Computed values

InAl$_{2}$GaSe$_{6}$, 2D form by DFT-PBE → electron effective mass 0.39 mₑ